MgCd2ZnSe4 [I-4] by r2SCAN and r2SCAN+rVV10 => maximum polar LO phonon wavenumber 313 cm^-1
CrAlMgS₄ [Imma] by r2SCAN and PBEsol+U => maximum polar LO phonon wavenumber 438 cm^-1
Sb₂O₅C [Cm] by r2SCAN and r2SCAN+rVV10 => maximum polar LO phonon wavenumber 1571 cm^-1
YSc₃B₄O₁₂ [P1̄] by r²SCAN => maximum polar LO phonon wavenumber 1382 cm^-1
PtCaF₆ [P3̄1c] by r²SCAN => maximum polar LO phonon wavenumber 648 cm^-1
Na3Ni(CO3)(PO4) [P21/m] by r2SCAN+U and HSE06 => maximum polar LO phonon wavenumber 1608 cm^-1
CaCN₂ [R3̄m] by r²SCAN => maximum polar LO phonon wavenumber 2221 cm^-1
In₂CaO₄ [Fd3̄m] by r²SCAN => maximum polar LO phonon wavenumber 588 cm^-1
MoSeS [P3̄m1] by r2SCAN and r2SCAN+rVV10 => maximum polar LO phonon wavenumber 441 cm^-1
Ag₇PS₆ [P2₁3] by r²SCAN => maximum polar LO phonon wavenumber 527 cm^-1
Ca4Ta2O9 [P-3c1] by r²SCAN => maximum polar LO phonon wavenumber 764 cm^-1
chalcopyrite ZnSiP₂ [I4̄2d] by r²SCAN => maximum polar LO phonon wavenumber 511 cm^-1
B3 AlP by r²SCAN => maximum polar LO phonon wavenumber 500 cm^-1 [experiment: zone-centre LO phonon 62 meV (listed as maximum phonon energy)]
ZnErRbTe₃ [Cmcm] by r2SCAN and r2SCAN+rVV10 => maximum polar LO phonon wavenumber 198 cm^-1
NbNaKOF₅ [Pna2₁] by r²SCAN => maximum polar LO phonon wavenumber 959 cm^-1
Zr4O5N2 [I4cm] by r²SCAN => maximum polar LO phonon wavenumber 749 cm^-1
PtSeS [P3m1] by r2SCAN and r2SCAN+rVV10 => maximum polar LO phonon wavenumber 317 cm^-1
zinc-blende ZnS by r²SCAN => maximum polar LO phonon wavenumber 342 cm^-1 [experiment: zone-centre LO phonon 349 cm⁻¹ (zincblende, 300 K)]
MgP [P42/mnm] by r²SCAN => maximum polar LO phonon wavenumber 380 cm^-1
AgBF₄ [Pnma] by r²SCAN => maximum polar LO phonon wavenumber 1174 cm^-1
CsReOF6 [P21/c] by r²SCAN => maximum polar LO phonon wavenumber 1052 cm^-1
Cd₄Te₃Se [R3m] by r2SCAN and r2SCAN+rVV10 => maximum polar LO phonon wavenumber 192 cm^-1
Sn₂Ba₃O₇ [I4/mmm] by r²SCAN => maximum polar LO phonon wavenumber 687 cm^-1
KLi2As [Pmmn] by r²SCAN => maximum polar LO phonon wavenumber 455 cm^-1